DFT-PBEsol run on In2AlAs2Sb in P3m1 finished: minimum optical phonon frequency ω_min at the Γ point (imaginary modes negative) = 29.92 cm-1
PBE+D3(BJ) run on monoclinic HfPtS4 in P2/m, +2% biaxial (100) strain at constant perpendicular cell length finished: minimum optical phonon frequency ω_min at the Γ point (imaginary modes negative) = -73.12 cm-1
DFT (LDA) run on Sb, isolated sheet finished: minimum optical phonon frequency ω_min at the Γ point (imaginary modes negative) = 166.2 cm-1
GFN1-xTB (tight binding) run on cubic InN, biaxially strained by -2.4% in the (001) plane finished: minimum optical phonon frequency ω_min at the Γ point (imaginary modes negative) = 433.7 cm-1
PET-MAD-S 1.6 (machine-learned potential) run on TiSi2O6 in C2 finished: minimum optical phonon frequency ω_min at the Γ point (imaginary modes negative) = 81.91 cm-1
PET-OMat-S (machine-learned potential) run on orthorhombic NiAg2 in Immm finished: minimum optical phonon frequency ω_min at the Γ point (imaginary modes negative) = 118.7 cm-1
PBE+D3(BJ) run on InS in C2/m, on the lattice of InSe finished: minimum optical phonon frequency ω_min at the Γ point (imaginary modes negative) = 64.68 cm-1
GFN1-xTB (tight binding) run on monoclinic GeCSi10 in Cm, sheared by +3.38% between the [010] and [001] axes finished: minimum optical phonon frequency ω_min at the Γ point (imaginary modes negative) = 38.15 cm-1
DFT-r2SCAN run on monoclinic ordered Zr0.25Ti0.75O2 in P2/m finished: minimum optical phonon frequency ω_min at the Γ point (imaginary modes negative) = -117.9 cm-1, one-third of the trace of the high-frequency dielectric tensor = 6.387, long-wavelength refractive index n∞ averaged over polarisation directions = 2.527
PET-MAD-S 1.6 (machine-learned potential) run on ordered GaSe0.5S0.5, isolated sheet finished: minimum optical phonon frequency ω_min at the Γ point (imaginary modes negative) = 62.64 cm-1
PET-OMat-S (machine-learned potential) run on rhombohedral ordered Sn0.25Ge0.75Te in R3m finished: minimum optical phonon frequency ω_min at the Γ point (imaginary modes negative) = 46.08 cm-1
PET-OMat-S (machine-learned potential) run on orthorhombic NbWSi4 in Amm2 finished: minimum optical phonon frequency ω_min at the Γ point (imaginary modes negative) = 94.31 cm-1
EAM (force field) run on orthorhombic TaW in Cmmm, biaxially strained by -2.4% in the (100) plane finished: minimum optical phonon frequency ω_min at the Γ point (imaginary modes negative) = 104.1 cm-1
DFT-PBEsol run on anatase-type ZrO2, biaxially strained by -3% in the (110) plane finished: minimum optical phonon frequency ω_min at the Γ point (imaginary modes negative) = 89.80 cm-1, one-third of the trace of the high-frequency dielectric tensor = 4.504, long-wavelength refractive index n∞ averaged over polarisation directions = 2.122 [measured: unstrained ZrO2 (phase not stated): electronic permittivity = 4.8 (from refractive index squared), refractive index = 2.2 (average index)]
DFT-PBEsol run on rhombohedral ordered In0.5Al0.5Sb in R3m, biaxially strained by -0.75% in the (0001) plane finished: minimum optical phonon frequency ω_min at the Γ point (imaginary modes negative) = 37.87 cm-1
SevenNet-0 (machine-learned potential) run on orthorhombic Pb2ZrTiO6 in Pmm2 finished: minimum optical phonon frequency ω_min at the Γ point (imaginary modes negative) = 44.64 cm-1
DFT-PBEsol run on tetragonal CaLa2S4 in I-42d, biaxially strained by -2% in the (001) plane finished: minimum optical phonon frequency ω_min at the Γ point (imaginary modes negative) = 95.56 cm-1
PET-OMat-S (machine-learned potential) run on rhombohedral In2NAs in R3m, biaxially strained by -3% in the (0001) plane finished: minimum optical phonon frequency ω_min at the Γ point (imaginary modes negative) = 52.24 cm-1
PET-OMat-S (machine-learned potential) run on RhCo in P-6m2, +2% biaxial strain in the (0001) plane finished: minimum optical phonon frequency ω_min at the Γ point (imaginary modes negative) = 161.1 cm-1
DFT-r2SCAN run on MnAuSb in F-43m (remark: not the ground state) finished: minimum optical phonon frequency ω_min at the Γ point (imaginary modes negative) = 125.3 cm-1
DFT-r2SCAN run on TlLuO2 in R-3m finished: minimum optical phonon frequency ω_min at the Γ point (imaginary modes negative) = 28.01 cm-1
DFT-PBEsol run on rhombohedral ScInO3 in R3c, keeping the InGaO3 lattice finished: minimum optical phonon frequency ω_min at the Γ point (imaginary modes negative) = 151.5 cm-1, one-third of the trace of the high-frequency dielectric tensor = 4.664, long-wavelength refractive index n∞ averaged over polarisation directions = 2.160, signed birefringence (nε − nω) = -0.083
DFT-PBEsol run on tetragonal Ba2ZrPbO6 in P4/mmm, biaxially strained by +1.2% in the (001) plane finished: minimum optical phonon frequency ω_min at the Γ point (imaginary modes negative) = 58.81 cm-1
CHGNet 0.3.0 (machine-learned potential) run on cubic MgAg2In in Fm-3m finished: minimum optical phonon frequency ω_min at the Γ point (imaginary modes negative) = 51.04 cm-1
PET-OMat-S (machine-learned potential) run on hexagonal CuTiN2 in P63/mmc finished: minimum optical phonon frequency ω_min at the Γ point (imaginary modes negative) = -190.0 cm-1
DFT-r2SCAN run on trigonal Co2Pd in P-3m1 finished: minimum optical phonon frequency ω_min at the Γ point (imaginary modes negative) = 88.45 cm-1
DFT-PBE run on rhombohedral LiSbSe2 in R-3m finished: minimum optical phonon frequency ω_min at the Γ point (imaginary modes negative) = 36.88 cm-1
MACE-MPA-0 (machine-learned potential) run on ThB6 in Pm-3m, +1.6% biaxial strain in the (001) plane finished: minimum optical phonon frequency ω_min at the Γ point (imaginary modes negative) = 80.90 cm-1
PET-MAD-S 1.6 (machine-learned potential) run on TlBr, isolated sheet finished: minimum optical phonon frequency ω_min at the Γ point (imaginary modes negative) = 22.85 cm-1
DFT-PBEsol run on rhombohedral ordered ZnS0.5Te0.5 in R3m, +2.25% strain applied along the [0001] axis finished: minimum optical phonon frequency ω_min at the Γ point (imaginary modes negative) = 43.27 cm-1
DFT-PBEsol run on tetragonal ordered In0.8Al0.2N in I4/mmm finished: minimum optical phonon frequency ω_min at the Γ point (imaginary modes negative) = -235.6 cm-1
DFT-PBE run on δ-WN in P-6m2, +3% biaxial strain in the (0001) plane finished: minimum optical phonon frequency ω_min at the Γ point (imaginary modes negative) = 407.6 cm-1